Calculated properties

trigonal Ga3InSb4 [P3m1]
functional: PET-MAD-S 1.6 (machine-learned potential)
volume: 30.4 Å³ per atom